Calculated properties

With WC, we obtain for W4ZrHf [F-43m, #216] a theoretical VBM–CBM gap of 0.00 eV.
Calculations on Bi2Sb2Se3Te3 [Cm, #8] with SevenNet-l3i5+D3(BJ) (machine-learned potential) yield a bulk modulus of 38 GPa.
Calculations on CuAu-ordered Ga2AsP [P-4m2] with GFN1-xTB (tight binding) yield a V/N of 23.2 Å³/atom.
With DFT (PBE), we obtain for a (11-20)-oriented SiC surface [P6_3/mmc, #194] (5.7 Å film) (remark: doubtful) an average DOS within approximately ±0.4 eV of the Fermi level of 0.075 states/eV per atom.
Calculations on the neutral point defect Al_Sc (site 3 of 3) in Al2Sc5N7 [C2/m, #12] (42-atom cell, from the pure elements) with SCAN (remark: doubtful: it includes the strain energy of another functional's geometry) yield a formation energy of 1.81 eV.
Calculations on an atomically thin sheet of WNbS4 [Pm, #6] (4 layers) with DFT-LDA yield a theoretical VBM–CBM gap of 0.00 eV.
With DFT (PBEsol), we obtain for the (001) surface of MoGe [P213] (4.9 Å film) an E_surf of 1.77 J/m².
With r2SCAN+D4, we obtain for a (001)-oriented alpha-MgH2 surface (13.5 Å film) an ionization energy of 5.62 eV.
With rev-vdW-DF2, we obtain for a neutral Nb interstitial in PdTaNbS6 [Cm] (27-atom cell, from the pure elements) (remark: doubtful: it includes the strain energy of another functional's geometry) a formation energy of -0.52 eV.
With DFT (PBEsol), we obtain for a (11-20)-oriented PbSiGe2 surface [P3m1, #156] (8.3 Å film) an E_surf of 0.60 J/m².
With DFT (PBE), we obtain for a neutral Pb vacancy (site 3 of 3) in Pb3Sn2S4Se [Cm] (30-atom cell) a theoretical largest eigenvalue gap in the neighborhood of the Fermi level of 0.354 eV and a theoretical HOMO-LUMO gap of 0.000 eV.
Calculations on the point defect Ni_Co in SnCoNb [I-4m2, #119] (under -1.5% of biaxial strain in the (001) plane, 1 in 8) with DFT (PBEsol) yield a lattice parameter a of 4.103 Å, a c-axis length of 5.960 Å, an average distance from the impurity site to the 8 nearest atoms of 2.552 Å and a lattice volume change on a per-atom basis of 0.178 %.
With rVV10, we obtain for a sheet of MoSSe [P3m1] (1 layer) (remark: doubtful) an electron affinity of 3.89 eV.
With DFT (PBE), we obtain for the neutral point defect P_As in Sc2AsPO8 [I-4m2, #119] (48-atom cell) a mean outward NN displacement Δr around the defect of -0.144 Å and a maximum host-atom displacement of 0.156 Å.
With HSE06@PBE, we obtain for a (110)-oriented chalcopyrite InAgS2 surface [I-42d, #122] (8.2 Å film) a theoretical min. direct gap of 2.194 eV. When bulk InAgS2 (chalcopyrite, I-42d) is measured, the band gap is 1.9 eV (direct, at unspecified low temperature, electroreflectance).
Calculations on SnAuY [P6_3mc, #186] with DFT-LDA yield an average DOS within approximately ±0.4 eV of the Fermi level of 0.229 states/eV per atom.
With r2SCAN+rVV10, we obtain for the (100) surface of LaPd2Sb2 [P4/nmm] (9.4 Å film) a work function φ of 4.28 eV.
With r2SCAN meta-GGA, we obtain for a (11-20)-oriented AlGa3InP5 surface [R3m, #160] (5.9 Å film) an electron affinity of 4.87 eV.
Calculations on a (11-20)-oriented WC-type MoP surface (11.2 Å film) with DFT (PBEsol) yield an average DOS within approximately ±0.2 eV of the Fermi level of 0.720 states/eV per atom.
With PET-OMat-S (machine-learned potential), we obtain for the (001) surface of KFeCl3 [Pnma] (14.2 Å film) an E_surf of 0.20 J/m².
With DFT (PBEsol), we obtain for a (100)-oriented NiPdGeSi surface [Pmn2_1, #31] (10.0 Å film) an average DOS within approximately ±0.2 eV of the Fermi level of 0.399 states/eV per atom.
With DFT (PBE), we obtain for a (010)-oriented SnGeSiN4 surface [P2_1/m, #11] (6.2 Å film) an electron affinity of 4.98 eV.
Calculations on a (110)-oriented tetragonal InAgSe2 surface (8.6 Å film) with DFT-LDA yield an E_surf of 0.43 J/m².
Calculations on CrNb4N5 [I4/mmm, #139] with HSE03 (remark: not the ground state) yield a net magnetization of 0.32 μB per atom.
Calculations on a (010)-oriented GaIn2 surface [Fmmm, #69] (11.9 Å film) with DFT (PBEsol) yield an E_surf of 0.47 J/m².
With RPBE, we obtain for a (001)-oriented NbTaSc2O8 surface [Immm, #71] (6.8 Å film) an ionization energy of 6.88 eV.
With DFT-LDA, we obtain for a (001)-oriented BiGa surface [P4/nmm, #129] (18.8 Å film) a work function φ of 4.61 eV.
Calculations on the point defect Sn_Ti in TiKRbCl6 [F-43m, #216] (1 in 4) with SevenNet-0 (machine-learned potential) yield a substitutional energy of 2.94 eV.
With DFT (PBE), we obtain for a (010)-oriented PdTeSe surface [C2/m, #12] (4.0 Å film) an average nearest-neighbor distance ⟨dNN⟩ of 2.520 Å, a distance between the top and bottom atomic planes of the slab of 2.610 Å and a shortest interatomic contact of 2.483 Å.
Calculations on the neutral point defect Va_Ge (next to 1 S and 2 Se) in a sheet of Ge2SSe (32-atom cell) with DFT (PBE) yield a work function φ of 4.85 eV.
With DFT (PBE), we obtain for Cu2CoO3 [Pmmn] (remark: not the ground state) a net magnetization of 0.40 μB per atom.
With DFT (PBEsol), we obtain for ZnMgO2 [R-3m, #166] a formation energy of -2.11 eV/atom.